First-principles data

[r2SCAN-D4/SMD//B3LYP-D4] the aqueous cleavage of the Si-O bond of Si(OH)3-OSi(OH)3 (a cluster model of SiO2) by water, 6 further explicit waters, in pure water, associative path (remark: this method missed its lab check; the change with temperature is unreliable): log10 of the Eyring rate per bond in s⁻¹ (80 °C, in pure water) = 1.9, log10 of the Eyring rate per bond in s⁻¹ (160 °C, in pure water) = 2.9
[optB88-vdW//rev-vdW-DF2] the reaction CH3NH2* → CH3NH* + H* on Al/Cu-terminated η2-CuAl(001) (axes b < c < a) (remark: not checked against measurements): reaction energy (each species adsorbed separately) = -0.35 eV
[RPBE on r2SCAN geometries] CoSi2 (Fm-3m, #225), Rh diffusing by the vacancy mechanism, on the Co sublattice, in a pair with one Co vacancy (remark: not checked against measurements): solute-vacancy binding energy (positive if they attract) = 0.00 eV
[CCSD(T) with measured sublimation enthalpies] reaction of WBr5(g) with 5 SiH(CH3)3(g) to give W(s), 5 SiBr(CH3)3(g) and 5/2 H2(g): reaction enthalpy at 298 K = -4.87 eV